Li adatom defect in free-standing monolayer MoSe₂ (2H phase) / HSE06 (remark: such sites, shapes and spins missed their lab check) / height of the Li atom above the outermost atomic plane (q = 0) 1.50 Å / Bader net charge on lithium in charge state 0 0.89 e / total spin magnetization for charge state -1 2 μB / separation between the Li atom and its closest neighbour, Se, for q = -1 2.42 Å / height of the Li atom above the outermost atomic plane (q = -1) 1.43 Å / Bader net charge on lithium in charge state -1 0.88 e